First-principles data

With vdW-DF-cx, we obtain for the (0001) surface of geikielite (MgTiO3) (space group R-3) (18.7 Å film) (remark: doubtful: it includes the strain energy of another functional's geometry) a surface energy per unit area of 2.1 J/m².
With DFT-PBE, we obtain for the (110) surface of AlTaO4 (space group C2/m) (10.9 Å film) an average nearest-neighbor distance ⟨d<sub>NN</sub>⟩ of 1.855 Å, a height difference between the highest and lowest nuclei in the film of 9.886 Å and a closest atom–atom distance of 1.804 Å.
With DFT-PBEsol, we obtain for the (100) face of C38-type manganese aluminum germanide (film thickness 7.7 Å) a surface energy per unit area of 1.6 J/m².
With DFT (LDA), we obtain for a neutral nitrogen interstitial (N<sub>i</sub>) in A7 antimony (supercell of 32 atoms) an average DOS within approximately ±0.4 eV of the Fermi level of 0.281 states/eV per atom.
Calculations on a thin (100)-oriented layer of hafnium dioxide (HfO<sub>2</sub>) (~12 Å thick) with DFT (r2SCAN) yield an E<sub>vac</sub> − E<sub>CBM</sub> of 3.5 eV.
Calculations on the (001) face of rock-salt indium(III) nitride (space group Fm-3m) (film thickness 11.6 Å) with DFT-PBEsol yield an electron work function of 4.3 eV.
With MACE-MPA-0+D3(BJ) (machine-learned potential), we obtain for a selenium substitutional on tellurium (SeTe) (site 3 of 5) in Bi<sub>2</sub>Sb<sub>4</sub>Te<sub>9</sub> (space group P-1) (1 of 18 replaced) a substitution energy E<sub>sub</sub> of -0.2 eV.
Calculations on the (11-20) surface of AgIn (space group P3m1) (4.7 Å film) with PET-OMAD-S (machine-learned potential) yield a surface energy per unit area of 0.7 J/m².